Calculated properties

Crystal  Space group  Functional  Remark  Electron band mass [m0]
orthorhombic Mg1 Na1 O4 V1  Cmcm, no. 63  LDA+U  doubtful  5.96
CsZnBiF6  P312  r2SCAN  -  1.05